First-principles data

compound  space group  functional  volume per atom [Å³ per atom]
CaAlIO6  P312, trigonal  DFT-r2SCAN  12.2